{"compound": "the reaction NH3* + I* → NH2* + HI* on Ni/Si-terminated NiSi(010) (axes b < a < c)", "method": "optB88-vdW//rev-vdW-DF2", "remark": "not checked against measurements", "reaction energy (each species adsorbed separately) [eV]": 1.23}
{"compound": "hfac ligand transfer from BHOC(CF₃)(CHC(CF₃)(O))* to the Rh(100) surface to give BH*", "system": "hfac: hexafluoroacetylacetonate", "method": "r2SCAN+rVV10//rev-vdW-DF2", "remark": "not checked against measurements", "reaction energy (each species adsorbed separately) [eV]": -0.37}
{"compound": "SrTiO₃ (amorphous)", "system": "reaction Sr-O + HF → Sr-F + H-O of one molecule with one Sr-O bond, single typical site, bond length 2.66 Å, first shell of target Sr: 6 O, of leaving O: 1 Ti and 3 Sr, angles to the bond at O: 96°, 98°, 107°", "method": "r2SCAN+rVV10", "remark": "this method missed its lab check on reaction energies; a learned potential made the glass; other bonds change too; the search is unsure in glasses with a metal; the molecule falls apart with no barrier", "reaction energy (from the free gas and the empty glass, negative if favourable) [eV]": -1.08}
{"compound": "reaction Si2Cl6* → 2 SiCl3* on Si-terminated C54-TiSi2(111) precovered with 8.8 Si per nm²", "system": "surface cell area 1.36 nm²", "method": "RPBE//rev-vdW-DF2", "remark": "not checked against measurements", "reaction energy (each species adsorbed separately) [eV]": -0.96}
{"compound": "reaction AlH2(iPr-amd)* → AlH2* + iPr-amd* on Al-terminated Ni2Al3(10-11)", "system": "iPr-amd: N,N'-diisopropylacetamidinate", "method": "rev-vdW-DF2", "remark": "this method puts whole depositions too far uphill", "reaction energy (each species adsorbed separately) [eV]": -0.41}
{"compound": "GeSe (amorphous)", "system": "reaction Ge-Ge + H2O → Ge-OH + H-Ge of one molecule with one Ge-Ge bond, for one 2.47 Å bond taken as typical, between an attacked Ge with 2 Se and 2 Ge nearest neighbours and a leaving Ge with 2 Se and 2 Ge at 91°, 102° and 151° to the bond", "method": "rev-vdW-DF2 on r2SCAN+rVV10 geometries", "remark": "the same calculation in r2SCAN+rVV10 missed its lab check on reaction energies; a learned potential made the glass", "reaction energy (from the free gas and the empty glass, negative if favourable) [eV]": 1.30}
{"compound": "reaction Hf(CH3O)(MeCp)* → Hf(CH3O)* + (MeCp)* on Hf/N-terminated HfN(100)", "method": "RPBE//rev-vdW-DF2", "remark": "this method puts whole depositions too far uphill", "reaction energy (each species adsorbed separately) [eV]": 1.62}
{"compound": "bare wurtzite ZnO(10-10)", "system": "reaction ZnEt* → Zn* + Et* (further dissociation; following ZnEt2 → ZnEt* + Et*; the grafted Zn is bonded to one O of the surface), 1.34 nm² cell", "method": "rev-vdW-DF2//r2SCAN+rVV10", "remark": "not checked against measurements", "reaction energy [eV]": 1.98, "reaction energy (to the product, at the best site found) [eV]": 1.35}